compound & space group & functional & remark & magnetic moment [μB per atom] \\
\hline
orthorhombic Rb2LiScSb2 & Pccm, #49 & r²SCAN & - & 0.00 \\
orthorhombic lithium metasilicate & C2221, #20 & r²SCAN & - & 0.00 \\
monoclinic Na4(CO3)F2 & C2, #5 & r²SCAN & - & 0.00 \\
triclinic PI3Cl6 & P1, #1 & r2SCAN+D4 & - & 0.00 \\
tetragonal Bi3O4I & P4/mmm, #123 & r2SCAN+rVV10 & - & 0.00 \\
tetragonal lithium thiophosphate & I41, #80 & r²SCAN & - & 0.00 \\
K3FeF6 & P21/c & r2SCAN+U & the magnetic order is undecided & 0.50 \\
Zr2Nb5C2 & P4/nmm & r²SCAN & - & 0.00 \\
tetragonal SrIr2Pt2Si4 & P42mc, #105 & r²SCAN & - & 0.00 \\
rhombohedral Sc2SnTe & R-3m, #166 & GGA-PBE & - & 0.00 \\
tetragonal Rb9K28Cl37 & P-4m2, #115 & r2SCAN+rVV10 & - & 0.00 \\
tetragonal Li3Pd2Ag4Al3 & I4/mmm, #139 & r²SCAN & - & 0.00 \\
PbGeO3 & R-3 & r²SCAN & - & 0.00 \\
rhombohedral K3Sc4S8 & R-3m, #166 & r²SCAN & - & 0.00 \\
orthorhombic Mg7Zr2S11 & Immm, #71 & GGA-PBEsol & - & 0.00 \\
hexagonal Cs2AlH3 & P63mc, #186 & r²SCAN & - & 0.00 \\
hexagonal B2C3N2 & P-6, #174 & GGA-PBE & - & 0.00 \\
platinum & - & r²SCAN & - & 0.00 \\
Sr4Au7Sn9 & P-4m2 & r²SCAN & - & 0.00 \\
orthorhombic Mg2Ti2NbN5 & Pnma, #62 & r²SCAN & - & 0.00 \\
triclinic Cs2KP7 & P1, #1 & r2SCAN+rVV10 & - & 0.00 \\
RbAl(SO4)2 & P-3 & r2SCAN+rVV10 & - & 0.00 \\
orthorhombic lithium beryllium silicate & Pmn21, #31 & r²SCAN & - & 0.00 \\
orthorhombic Ca2ScCAs & Pnma, #62 & r2SCAN+rVV10 & - & 0.00 \\